Simulation summary

gas-phase reaction Ga(NEt2)3 + HF → GaF(NEt2)2 + HNEt2 | transition-state theory on r2SCAN-D4//PBE0-D3(BJ) (remark: not checked against measurements; the reactants first form a complex; the barrier from the reactants' complex may be much higher) | log10 of the pseudo-first-order rate coefficient (s⁻¹) at 400 °C under 100 Pa of the co-reactant: 6.7
gas-phase reaction RuCpEt(CO)2 + SiH4 → RuCpH(CO)2 + SiH3Et | transition-state theory on ωB97M-V (remark: not checked against measurements; the program warned about an electronic state; oxidative addition wasn't searched) | log10 of the pseudo-first-order rate coefficient (s⁻¹) at 200 °C under 100 Pa of the co-reactant: -31.0 | log10 of the pseudo-first-order rate coefficient (s⁻¹) at 300 °C under 100 Pa of the co-reactant: -25.1 | log10 of the pseudo-first-order rate coefficient (s⁻¹) at 400 °C under 100 Pa of the co-reactant: -21.0